| compound | symmetry | system | theory | heat of solution of B on C's site [eV] | heat of solution of B on C's site at saturation [eV] | change of volume by one atom of B on C's site [Å³] |
|---|---|---|---|---|---|---|
| Ti5VC4 | C2/m | dilute B solute | r2SCAN meta-GGA | -1.05 | 0.94 | 2.2 |
| Zr4AlC3 | P63/mmc | dilute B impurity | r2SCAN meta-GGA | -0.15 | 1.09 | 3.7 |